[LDA+SOC] Co3Ge2 [R-3m], (10-11) facet, 4.2 Å thick film: density of states within about 0.2 eV of the Fermi level = 1.288 states/eV per atom, largest spin moment on one atom = 1.265 μB, largest orbital moment on one atom, in size = 0.073 μB
[GGA-PBEsol] La2Ag2SiSn [P3m1], (11-20) facet, 7.0 Å thick film: density of states within about 0.2 eV of the Fermi level = 0.684 states/eV per atom
[GGA-PBEsol] MnCoCdSi [P4mm], (110) facet, 3.9 Å thick film: density of states within about 0.2 eV of the Fermi level = 1.118 states/eV per atom, spin polarisation near the Fermi level = -52.52 %, largest spin moment on one atom = 3.107 μB
[LDA (VWN)] Zr2MoAu [P4/mmm], (110) facet, 9.6 Å thick film: density of states within about 0.2 eV of the Fermi level = 0.956 states/eV per atom
[GGA-PBEsol] Sr2PtIn6 [P-3m1], (10-10) facet, 5.7 Å thick film (remark: doubtful): density of states within about 0.2 eV of the Fermi level = 0.480 states/eV per atom
[HSEsol] W2IrRh, (110) film, about 8 Å thick, with Cu for the outermost Rh: density of states within about 0.2 eV of the Fermi level = 0.559 states/eV per atom
[HSE] Ba2MgAu, (110) film, about 8 Å thick (on the ordered crystal's own axes), with Ni for the outermost Au: density of states within about 0.2 eV of the Fermi level = 0.898 states/eV per atom
[HISS] Sr3Zn2Sn4 [C2/m], (110) facet, 8.7 Å thick film: density of states within about 0.2 eV of the Fermi level = 0.364 states/eV per atom
[GGA-PBEsol] Y2Ni2Ga [Immm], (100) facet, 4.1 Å thick film: density of states within about 0.2 eV of the Fermi level = 1.046 states/eV per atom
[LDA] Ti2CrIr [Fm-3m], (110) facet, 8.6 Å thick film: density of states within about 0.2 eV of the Fermi level = 1.026 states/eV per atom, spin polarisation near the Fermi level = -19.12 %, largest spin moment on one atom = 3.150 μB
[r2SCAN+SOC] RuPdGa2 [P4/mmm], (110) surface, 4.3 Å film (remark: doubtful): density of states within about 0.2 eV of the Fermi level = 0.786 states/eV per atom
[GGA-PBEsol] Zn2In3 [P4/mbm], (100) surface, 10.8 Å film (remark: doubtful): density of states within about 0.2 eV of the Fermi level = 0.449 states/eV per atom
[GGA-PBEsol] Ba2Au [Fd-3m], (110) facet, 11.6 Å thick film: density of states within about 0.2 eV of the Fermi level = 0.748 states/eV per atom
[r²SCAN] AlB2, (11-20)-oriented slab, with a thickness of about 8 Å: density of states within about 0.2 eV of the Fermi level = 0.179 states/eV per atom
[HSE] Li3SmBi2 [P-3m1]: density of states within about 0.2 eV of the Fermi level = 0.538 states/eV per atom, spin polarisation near the Fermi level = 47.67 %, largest spin moment on one atom = 5.755 μB
[GGA-PBEsol] LuPb2 [I4/mmm], (100) facet, 7.7 Å thick film: density of states within about 0.2 eV of the Fermi level = 1.152 states/eV per atom
[r2SCAN+SOC] W2B3 [Imm2], (100) facet, 6.1 Å thick film: density of states within about 0.2 eV of the Fermi level = 0.270 states/eV per atom
[r²SCAN] YGa6 [P4/nbm], (101) facet, 4.6 Å thick film (remark: doubtful): density of states within about 0.2 eV of the Fermi level = 0.571 states/eV per atom
[rev-vdW-DF2] CaPt2GaSi [P4/nmm], (100) facet, 6.2 Å thick film: density of states within about 0.2 eV of the Fermi level = 0.420 states/eV per atom
[GGA-PBEsol] NiAgCu2Al6 [Cm]: density of states within about 0.2 eV of the Fermi level = 0.259 states/eV per atom
[r²SCAN] Rh5Cu [C2/m], (110) surface, 6.8 Å film: density of states within about 0.2 eV of the Fermi level = 1.648 states/eV per atom
[r²SCAN] CaAuInGa [Cmc21], (110) surface, 8.3 Å film (remark: doubtful): density of states within about 0.2 eV of the Fermi level = 0.389 states/eV per atom
[HSE] SrPdSi [P2_13], (001) facet, 13.0 Å thick film: density of states within about 0.2 eV of the Fermi level = 0.394 states/eV per atom
[HSE] HfZrCSi [P4/mmm], (110) facet, 12.5 Å thick film: density of states within about 0.2 eV of the Fermi level = 0.161 states/eV per atom
[OFR2] SrYPt2P2 [P-3m1]: density of states within about 0.2 eV of the Fermi level = 0.212 states/eV per atom
[r²SCAN] CeTiGe [I4/mmm], (100) surface, 4.0 Å film: density of states within about 0.2 eV of the Fermi level = 0.869 states/eV per atom, spin polarisation near the Fermi level = 58.84 %, largest spin moment on one atom = 1.168 μB
[r²SCAN] Fe6PtPdNi2 [P4mm], (110) surface, 5.6 Å film: density of states within about 0.2 eV of the Fermi level = 0.702 states/eV per atom, largest spin moment on one atom = 3.372 μB
[HSE] Ba2Rh [P4_2/mnm], (110) facet, 10.1 Å thick film: density of states within about 0.2 eV of the Fermi level = 0.925 states/eV per atom
[HSE] Pt3Bi4Te2 [P31m], (10-10) facet, 18.3 Å thick film: density of states within about 0.2 eV of the Fermi level = 0.361 states/eV per atom
[EV93] KCeSe4 [P4/nbm], (100) facet, 9.4 Å thick film: density of states within about 0.2 eV of the Fermi level = 0.586 states/eV per atom, spin polarisation near the Fermi level = 94.66 %, largest spin moment on one atom = 0.941 μB
[HSE] LiPdH [P4/mmm], (110) facet, 21.4 Å thick film: density of states within about 0.2 eV of the Fermi level = 0.109 states/eV per atom
[HSE] CoPt [P4/nmm] (remark: doubtful: the run may have ended in a false, metastable or unconverged electronic or spin state): density of states within about 0.2 eV of the Fermi level = 0.489 states/eV per atom, spin polarisation near the Fermi level = -53.08 %, largest spin moment on one atom = 2.277 μB; vs experiment: CoPt (CuAuI type, P4/mmm): ordered moment 1.6 μB (for Co, atomically ordered)